When TiGaBr6 (R-3) is calculated with OFR2, the calculated band gap is 0.0 eV.

We ran DFT-HSE06 on Bi3S4 (R-3m) and found that its calculated band gap is 0.0 eV.

We ran TASK on SiSe2 (Ibam) and found that its calculated band gap is 3.2 eV. When SiSe2 (phase not stated) is measured, the band gap is 2.4 eV.

We ran SG4 on NaCuBi2O2S2 (P-4m2) and found that its calculated band gap is 0.8 eV.

We ran DFT-HSE06 on LiZrIrSn (P-43m) and found that its calculated band gap is 0.0 eV.

When MgMnMo2O8 (P2) (under biaxial strain of +1% in the (010) plane) is calculated with DFT-HSE06, the calculated band gap is 2.6 eV.

When Ni5AuIn2 (I4/mmm) (in the CoNi5In2 lattice) is calculated with PBEsol+SOC, the calculated band gap is 0.0 eV.

We ran DFT-PBEsol on AgAu4PdSn2 (Pm) and found that its calculated band gap is 0.0 eV.